## ordered In0.5Ga0.5N (space group No. 26), (010) slab, thickness t = 17.7 Å
PBE results
VBM depth below vacuum: 5.10 eV

## diindium trioxide (space group No. 12), (100) slab, thickness t = 19.3 Å
PBE results
VBM depth below vacuum: 6.49 eV
expt.: In2O3 (Ia-3): ionisation energy 8.15 eV

## PbWS4 (space group I41/a), (001) surface, 11.6 Å film
r2SCAN results
VBM depth below vacuum: 6.31 eV

## NbN (space group I41md), (110) surface, 7.1 Å film
PBEsol results
VBM depth below vacuum: 2.84 eV

## 2H-SiC (space group P63mc), (10-10) surface, 13.4 Å film, hydrogen-capped
PBE+rVV10L results
VBM depth below vacuum: 4.95 eV

## PdRb2C2 (space group No. 164), (11-20) slab, thickness t = 10.9 Å
PBE results
VBM depth below vacuum: 2.34 eV

## ordered In0.5Ga0.5Se, 2D form
HSE06@PBE results
VBM depth below vacuum: 6.24 eV

## rutile SnO2 (space group P42/mnm), (001) surface, 4.8 Å film
PBE+D3 results
VBM depth below vacuum: 6.20 eV
expt.: SnO2 (P42/mnm): ionisation energy 7.9 eV (valence band maximum relative to vacuum)

## ordered W0.5Mo0.5S1.25Se0.75 (space group No. 8), 2D form, 2 ML
HSE06@PBE results
remark: doubtful
VBM depth below vacuum: 4.77 eV

## 2H-WSSe (space group No. 186), 2D form, 2 ML
PBE results
remark: doubtful
VBM depth below vacuum: 5.69 eV

## paratellurite (tellurium(IV) oxide), (001) slab, thickness t = 9.3 Å
r2SCAN results
VBM depth below vacuum: 5.40 eV

## ScSbTe3, sheet
LDA results
VBM depth below vacuum: 5.44 eV

## Mg4ZnO5 (space group I4/m), (110) surface, 14.2 Å film
PBEsol results
VBM depth below vacuum: 4.77 eV

## MoO3, Ta substituting for Mo in a sheet, 25% Ta
HSE06@PBE results
remark: doubtful
VBM depth below vacuum: 9.50 eV

## InSc2Y2N5 (space group No. 139), (110) slab, thickness t = 4.8 Å
PBE results
VBM depth below vacuum: 3.34 eV

## CuPt-type In0.5Ga0.5As, (11-20) slab, thickness t = 4.2 Å
HSEsol results
VBM depth below vacuum: 5.65 eV

## CuPt-ordered GaAlAs2 (space group R3m), (11-20) surface, 8.1 Å film
HSEsol results
VBM depth below vacuum: 5.64 eV

## calcium magnesium silicide (space group No. 62), (010) slab, thickness t = 6.6 Å
PBE results
VBM depth below vacuum: 3.29 eV

## ordered Sn0.5Ge0.5O2 (space group No. 65), (010) slab, thickness t = 9.8 Å
HSE06@PBE results
VBM depth below vacuum: 8.51 eV

## In4Br3Cl, sheet
HSE06@PBE results
VBM depth below vacuum: 5.16 eV

## ordered Cd0.5Zn0.5Se (space group No. 160), (11-20) slab, thickness t = 8.4 Å
HSE06@PBE results
VBM depth below vacuum: 6.36 eV

## ordered Si0.75Ge0.25 (space group No. 9), (010) slab, 6.7 Å layer with hydrogen surface passivation
revPBE results
VBM depth below vacuum: 4.19 eV

## ScCsF4 (space group No. 119), (100) slab, thickness t = 4.1 Å
PBE results
VBM depth below vacuum: 7.75 eV

## CuPt-ordered InAs0.5Sb0.5 (space group No. 160), (11-20) slab, thickness t = 6.7 Å
PBE+D3(BJ) results
VBM depth below vacuum: 4.61 eV